Simulation summary

harmonic transition-state theory on RPBE//rev-vdW-DF2 run on reaction IrCp(CO)2* → Ir(CO)2* + (Cp)* on Ir(211) precovered with 7.7 CO per nm², A = 1.82 nm² (remark: the saddle has no imaginary mode on a rigid slab; may be too fast, as any rise to the separated fragments isn't counted) finished: base-10 logarithm of the reaction probability per incident gas molecule at 300 °C, if not blocked by the layer = -14.0
harmonic transition-state theory on RPBE//rev-vdW-DF2 run on reaction Rh(CH2CHCHCH2)(Cp)* → Rh(CH2CHCHCH)(Cp)* + H* on Rh(100) (remark: it probably has a faster way to split) finished: base-10 logarithm of the reactive sticking coefficient at 300 °C = 0.0